DFT results

With optB88-vdW, we obtain for TaWN2 in Pc a calculated band gap E$_g$ of 0.00 eV.

With WC, we obtain for La$_2$Cu$_3$ZnSn$_4$ in P$\bar{4}$m2 a calculated band gap E$_g$ of 0.00 eV.

Calculations on ScCuSe$_2$ in P3m1 with HSE06 yield a calculated band gap E$_g$ of 1.64 eV.

Calculations on V$_4$Fe$_4$Ir$_5$ in I4/m with PBEsol yield a calculated band gap E$_g$ of 0.00 eV.

With HISS, we obtain for CsGdSe$_2$ in R$\bar{3}$m a calculated band gap E$_g$ of 2.75 eV.

Calculations on the (311) surface of Ag3Te in Pm-3m (7.7 Å film) with MS-PBEl yield a calculated band gap E$_g$ of 0.28 eV.

Calculations on the (010) surface of VHf2NbC4 in C2/m (4.7 Å film) with HSE06 yield a calculated band gap E$_g$ of 0.00 eV.

Calculations on the (110) surface of NbNi in P4/mmm (9.6 Å film) with HSE06 yield a calculated band gap E$_g$ of 0.00 eV.

Calculations on the (10-10) surface of SrPt2CuSi2 in P-3m1 (14.4 Å film) with r²SCAN yield a calculated band gap E$_g$ of 0.00 eV.

Calculations on the (11-20) surface of PdCu2Sn2 in P-6m2 (8.8 Å film) with HSE06 yield a calculated band gap E$_g$ of 0.00 eV.

Calculations on the (11$\bar{2}$0) facet of BaMnWO$_6$ in P312 (d$_{slab}$ = 5.1 Å) with LDA+U yield a calculated band gap E$_g$ of 1.43 eV.

With r²SCAN, we obtain for the (110) facet of Mg$_3$BN$_3$ in P4/mmm (d$_{slab}$ = 8.7 Å) a calculated band gap E$_g$ of 0.94 eV.

With TM, we obtain for the (0001) surface of HfPd3 in R-3m (18.3 Å film) a calculated band gap E$_g$ of 0.00 eV.

With SOGGA, we obtain for the (010) facet of ordered Cd$_{0.4}$Hg$_{0.4}$Zn$_{0.2}$S in Cm (d$_{slab}$ = 8.1 Å) a calculated band gap E$_g$ of 1.31 eV.

Calculations on the (111) facet of RhPt$_3$ in Pm$\bar{3}$m (d$_{slab}$ = 6.7 Å) with HSE06 yield a calculated band gap E$_g$ of 0.00 eV.

Calculations on the (100) facet of BaPt$_2$Ga$_2$ in P4/nmm (d$_{slab}$ = 4.4 Å) with HSE06 yield a calculated band gap E$_g$ of 0.00 eV.

Calculations on the (100) facet of In$_3$Al$_2$N$_2$P$_3$ in Imm2 (d$_{slab}$ = 5.6 Å) with HSE06 yield a calculated band gap E$_g$ of 1.07 eV.

With LDA, we obtain for the (10$\bar{1}$1) facet of V$_4$Cr in R$\bar{3}$m (d$_{slab}$ = 6.9 Å) a calculated band gap E$_g$ of 0.00 eV.

With HISS, we obtain for the (110) facet of Pd$_8$AuIn$_2$ in C2/m (d$_{slab}$ = 7.7 Å) a calculated band gap E$_g$ of 0.00 eV.

Calculations on the (010) surface of Pb4SnSSe4 in C2/m (4.3 Å film) with HSE06 yield a calculated band gap E$_g$ of 1.98 eV.

With LDA, we obtain for a nanosheet of BiInSb$_2$Se$_6$ in Cm (1-layer) a calculated band gap E$_g$ of 0.64 eV.

With PBEsol, we obtain for the (010) facet of La$_3$FeAu in C2/m (d$_{slab}$ = 5.7 Å) a calculated band gap E$_g$ of 0.00 eV.

Calculations on the (11$\bar{2}$0) facet of ordered Ba$_{0.5}$Ca$_{0.5}$AuAs in P$\bar{3}$m1 (d$_{slab}$ = 8.9 Å) with r²SCAN (remark: doubtful: so small a gap may close between the k-points) yield a calculated band gap E$_g$ of 0.02 eV.

Calculations on the (10$\bar{1}$0) facet of Nb$_2$IrCo$_3$ in P6$_3$/mmc (d$_{slab}$ = 4.1 Å) with SG4 yield a calculated band gap E$_g$ of 0.00 eV.

With HSE12s, we obtain for CuPtSb in Cmce a calculated band gap E$_g$ of 0.00 eV.

Calculations on the (100) facet of IrCo$_7$Ni$_2$ in C2/m (d$_{slab}$ = 6.2 Å) with HSE06 yield a calculated band gap E$_g$ of 0.00 eV.

Calculations on a (001) film of Nb2Ru (about 10 Å thick, with Al for the outermost Nb) with HISS yield a calculated band gap E$_g$ of 0.00 eV.

Calculations on TaGe in P2$_1$3 with HSE06 yield a calculated band gap E$_g$ of 0.00 eV.

With r2SCAN+D3(BJ), we obtain for In7GaSe8 in Cm a calculated band gap E$_g$ of 0.86 eV.

With HSE12, we obtain for the (010) facet of ordered Hg$_{0.5}$Zn$_{0.5}$S$_{0.25}$Te$_{0.75}$ in Cm (d$_{slab}$ = 6.5 Å) a calculated band gap E$_g$ of 2.44 eV.

With BLYP, we obtain for a film, in (11$\bar{2}$0) orientation, of YPd$_2$Sb (thickness ≈ 11 Å, indices referred to the ordered cell, Ag substituted for the outermost Pd) a calculated band gap E$_g$ of 0.00 eV.

With N12, we obtain for the (11$\bar{2}$0) facet of SrCu$_2$Se$_2$ in P$\bar{3}$m1 (d$_{slab}$ = 8.2 Å) a calculated band gap E$_g$ of 0.93 eV.